First-principles data

| compound | space group | system | method | calculated VBM–CBM gap [eV] | experiment |
|---|---|---|---|---|---|
| Sr2LiAuO4 | #123 | - | MS2 | 1.85 | - |
| Zr3NbFe2 | #123 | - | HISS | 0.00 | - |
| HfPtGe | #62 | +1.5% (010) biaxial strain, out-of-plane dimension fixed | HSE06 | 0.00 | - |
| Sr2Pd4ZnSi3 | P-4m2 | - | HSE12s | 0.00 | - |
| Pd4Cu3Sn2 | #12 | - | TASK | 0.00 | - |
| Fe3Co5Pd2 | #156 | - | mTASK | 0.00 | - |
| 2H-NbTe2 | P63/mmc | - | HSE06+D3(BJ) | 0.00 | NbTe2 (C2/m): band gap 0 eV (a metal, no gap) |
| Ti3Mo4 | I4/mmm | at 5 GPa | r2SCAN | 0.00 | - |
| Mg6Pd2AlGa | #25 | -1% [010] uniaxial strain | HSE06 | 0.00 | - |
| Cu3AsS4 | Fmm2 | - | HSE06 | 0.80 | Cu3AsS4 (phase not stated): band gap 1.24 eV (298 K) |
| Xe | #229 | under an applied pressure of 1.5 GPa | rVV10 | 5.87 | Xe (solid, Fm-3m) at ambient pressure: band gap 9.33 eV |
| CaLaBiZrO6 | R3 | - | HSE06 | 4.65 | - |
| Nb2GaC MAX phase | #194 | -1% [0001] uniaxial strain | HSE06 | 0.00 | - |
| HMnOCl | Cmc21 | - | SOGGA11 | 2.30 | - |
| SiGeC2 | #156 | - | r2SCAN0 | 3.58 | - |
| HfTi3O8 | #166 | - | GW (G₀W₀@r2SCAN) | 2.53 | - |